CrMoNb in P3m1, no. 156 | MACE-MPA-0 (machine-learned potential) | lowest Γ-point phonon frequency excluding acoustic modes (imaginary reported as negative) 188.2 cm⁻¹
Al2InN4Sc in P3m1, no. 156, under 6 GPa pressure | WC | theoretical lowest direct band-gap energy E_dir 1.643 eV